First-principles data

- monoclinic Mo₅Ru₈Co [Cm], Ti substitutional on Mo (next to 8 Mo and 4 Ru), site fraction 1/15: PBEsol density of states N(E) averaged over approximately EF ± 0.4 eV 1.010 states/eV per atom
- monoclinic HfZr₃Ta₂N₆ [Cm]: r2SCAN density of states N(E) averaged over approximately EF ± 0.4 eV 0.330 states/eV per atom
- hexagonal HfIrGe [P6₃mc], neutral Hf vacancy, 36-atom supercell: HISS density of states N(E) averaged over approximately EF ± 0.4 eV 0.432 states/eV per atom
- Co2PtTe4 [Fd-3m], neutral Te interstitial, 28-atom cell: r2SCAN density of states N(E) averaged over approximately EF ± 0.4 eV 0.389 states/eV per atom
- Pt3B2 [R-3c]: PBEsol density of states N(E) averaged over approximately EF ± 0.4 eV 0.143 states/eV per atom, G_Hill 90.22 GPa, E_VRH 243.2 GPa, elastic stiffness coefficient c11 401.4 GPa, elastic stiffness coefficient c12 235.8 GPa, elastic stiffness coefficient c13 226.9 GPa
- tetragonal RhAl₅ [I4/mcm], neutral Al vacancy (2-fold site), 48-atom supercell: PBEsol density of states N(E) averaged over approximately EF ± 0.4 eV 0.374 states/eV per atom
- monoclinic HfTi₃Ge₂Si₆ [C2], neutral Ge vacancy (10-fold site), 36-atom supercell: r2SCAN density of states N(E) averaged over approximately EF ± 0.4 eV 0.406 states/eV per atom
- monoclinic RhIn₄ [P2/m], neutral In-on-Rh antisite, 30-atom supercell: r2SCAN+SOC density of states N(E) averaged over approximately EF ± 0.4 eV 0.458 states/eV per atom
- rhombohedral VTi₃C₃N [R3m], neutral C vacancy (site 1 of 3), 32-atom supercell: r2SCAN density of states N(E) averaged over approximately EF ± 0.4 eV 0.342 states/eV per atom
- β-diplatinum silicide: vdW-DF-cx density of states N(E) averaged over approximately EF ± 0.4 eV 0.212 states/eV per atom
- tetragonal RhPtGa₄ [P4/mmm]: OFR2 density of states N(E) averaged over approximately EF ± 0.4 eV 0.442 states/eV per atom
- monoclinic ZrGa₂Al₃ [C2/c]: PBEsol density of states N(E) averaged over approximately EF ± 0.4 eV 0.352 states/eV per atom
- orthorhombic LaY₃As₄ [Cmmm], neutral As vacancy (next to 2 La and 4 Y), 48-atom supercell: HSE06 density of states N(E) averaged over approximately EF ± 0.4 eV 0.141 states/eV per atom
- WTiMo2S8 [Pmm2]: r2SCAN+D3(BJ)-ATM density of states N(E) averaged over approximately EF ± 0.4 eV 0.274 states/eV per atom
- AlB2-type TiB2 [P6/mmm], Zn substituting for Ti, 1 in 8: r2SCAN density of states N(E) averaged over approximately EF ± 0.4 eV 0.162 states/eV per atom
- orthorhombic Ta₅WMo₆ [Immm], neutral Mo vacancy (next to 7 Ta and 1 W), 24-atom supercell: vdW-DF-cx density of states N(E) averaged over approximately EF ± 0.4 eV 0.742 states/eV per atom
- tetragonal Sc₂Bi [P4/nmm]: r2SCAN density of states N(E) averaged over approximately EF ± 0.4 eV 0.840 states/eV per atom
- monoclinic CaLaIrZn [C2]: OFR2 density of states N(E) averaged over approximately EF ± 0.4 eV 0.648 states/eV per atom
- tetragonal Pt₉AuCu₂ [P4/mmm], neutral Pt vacancy (site 1 of 4), 48-atom supercell: r2SCAN density of states N(E) averaged over approximately EF ± 0.4 eV 0.833 states/eV per atom
- monoclinic Co₄Pt₄Ni₅Rh [Pm]: BEEF-vdW density of states N(E) averaged over approximately EF ± 0.4 eV 1.262 states/eV per atom, spin polarization P close to the Fermi level -55.12 %, max. atomic spin moment ms 1.816 μB
- tetragonal Ti₂WAl [P4/mmm], neutral Al-on-W antisite, 32-atom supercell: HSE06 density of states N(E) averaged over approximately EF ± 0.4 eV 0.420 states/eV per atom
- monoclinic Zr₆C₃O₂ [C2/m]: HSE06 density of states N(E) averaged over approximately EF ± 0.4 eV 0.241 states/eV per atom
- tetragonal HfRh₄Zn₂Al [P4/mmm], In substitutional on Al, site fraction 1/4: HSE06 density of states N(E) averaged over approximately EF ± 0.4 eV 0.186 states/eV per atom
- rhombohedral IrCoNi₂Al₄ [R3̄m], Pd substitutional on Ir, site fraction 1/4: PBEsol density of states N(E) averaged over approximately EF ± 0.4 eV 0.530 states/eV per atom, spin polarization P close to the Fermi level -7.30 %, max. atomic spin moment ms 0.477 μB